First-principles data

We ran r2SCAN+rVV10 on rescaled r2SCAN geometries on interstitial Cl in NbB2 [P6/mmm] (another low site, Cl next to 2 B, 1.11 Å from the nearest ideal B site) (remark: not checked against measurements; the real crystal is probably full of vacancies, unlike this ideal one; the small cell strains the interstitial, raising its energy) and found that its ZPE-uncorrected site energy measured from the r2SCAN-preferred chlorine site (1-fold coordinated by boron) is 0.27 eV.
We ran RPBE on rescaled r2SCAN geometries on interstitial He in Pd [Fm-3m] (another low site, He next to 3 Pd, 1.42 Å from the nearest ideal Pd site) (remark: not checked against measurements; run without spin, though r2SCAN would give the crystal moments) and found that its ZPE-uncorrected site energy measured from the r2SCAN-preferred helium site (6-fold coordinated by palladium) is 0.12 eV.
We ran r2SCAN+rVV10 on rescaled r2SCAN geometries on an interstitial B atom in vanadium nitride (V₂N) [P3̄1m] (other low-energy B position, 6 V + 2 N coordination, distance to nearest ideal V site 1.96 Å) (remark: not checked against measurements; the lowest interstitial has a host atom off its site, which may take a high barrier to reach) and found that its relative energy E_rel with respect to the site most favoured by r2SCAN (B with 6 V and 1 N neighbours, host N pushed off its lattice site, no zero-point correction) is 0.14 eV.
When interstitial C in RhSi [Pnma] (another low site, C next to 1 Si and 3 Rh, 1.50 Å from the nearest ideal Si site) is calculated with RPBE on rescaled r2SCAN geometries (remark: not checked against measurements), the energy above the r2SCAN most stable configuration, C neighboured by 3 Si and 2 Rh with host Si shifted from its lattice positions, ZPE not included is 0.12 eV.
When an interstitial He atom in tantalum nitride (TaN) [P6̄2m] (a further low-energy site, He surrounded by 1 Ta and 3 N, offset 1.57 Å from the closest undisplaced Ta position) is calculated with DFT (r2SCAN) (remark: not checked against measurements), the E − E_ref (no ZPE, ref. = most stable site in r2SCAN, with He adjacent to 4 Ta + 6 N) is 0.03 eV.
When an interstitial O atom in cobalt silicide (CoSi₂) [Fm3̄m] (a further low-energy site, O surrounded by 2 Si and 2 Co, offset 1.33 Å from the closest undisplaced Si position) is calculated with RPBE on rescaled r2SCAN geometries (remark: not checked against measurements), the energy relative to r2SCAN's most stable site (O next to 2 Si, host Co displaced off the lattice sites), without zero-point energy is 0.04 eV.
When an interstitial C atom in Pt-Al compound PtAl₂ [Fm3̄m] (a further low-energy position, kick-out configuration with C in place of Pt and host Pt off its regular sites, C neighboring 6 Al and lying 0.60 Å off the closest ideal Pt site) is calculated with r2SCAN+rVV10 on rescaled r2SCAN geometries (remark: not checked against measurements; the lowest interstitial has a host atom off its site, which may take a high barrier to reach), the energy relative to r2SCAN's most stable site (C next to 5 Al, host Pt displaced off the lattice sites), without zero-point energy is 0.00 eV.
We ran DFT (r2SCAN) on interstitial Cl in NbAl3 [I4/mmm] (another low site, Cl next to 3 Al and 2 Nb, 1.35 Å from the nearest ideal Al site) (remark: not checked against measurements) and found that its E − E_ref (no ZPE, ref. = most stable site in r2SCAN, with Cl adjacent to 5 Al + 1 Nb) is 0.06 eV.